According to HSE06-D3(BJ)//r2SCAN+rVV10, the reaction [C2H3O2]* + MoCl5 → Cl* + [C2H3O2]MoCl4 at a full inhibitor layer of acetic acid (bound by AcOH + OH* → C2H3O2* + H2O; 3.4 per nm²), less one molecule per cell, on amorphous SiO₂ with 4.1 OH/nm² (1.45 nm² cell) (remark: not checked against measurements; an unconfirmed saddle; one patch of a glass that a learned potential made; the slab has a lower form) has a transition-state energy (relative to the separated reactants) of 0.69 eV and an activation barrier (from the adsorbed state) of 1.79 eV.